First-principles data

Compound & Case & Method & Remark & ¹¹⁵In NQCC (C_Q) [MHz] & Electric field gradient asymmetry parameter \\
\hline
a-InGaZnO$_4$ cooled at a rate of 270 × 10¹² K/s & In atom (with a share of the trapped electrons; neighbours O at 2.22, 2.24 and 2.36 Å; nearest metal Ga at 3.05 Å; 2.69 Å from the defect) at interstitial H (charge -1; as a hydroxyl; nearest metals Zn at 2.5 Å, In at 2.5 Å, In at 2.7 Å, Zn at 2.7 Å and Zn at 2.8 Å) & HSE06 on r2SCAN geometries & such values missed their lab check, which had only other elements; a learned potential made the glass; the structure isn't a minimum in HSE06; it may ionize in a larger cell; metals trap two of the electrons, and in HSE06 such forms are almost never as stable as charge +1; includes a lasting rearrangement of the glass & -289 & 0.41 \\